PET-OMAD-S (machine-learned potential) predicts that ZnMgO$_2$ (space group #31) (-1% biaxial strain in the (001) plane) has an E(ε) − E(0) of 1.631 meV/atom and an average in-plane normal stress (+ tensile, − compressive) of -2.169 GPa.
PET-OMat-S (machine-learned potential) predicts that delafossite silver aluminum oxide (space group #166) (-3.6% uniaxial strain along [0001], other dimensions held) has an E(ε) − E(0) of 21.99 meV/atom and a uniaxial normal stress (compression negative) of -18.22 GPa.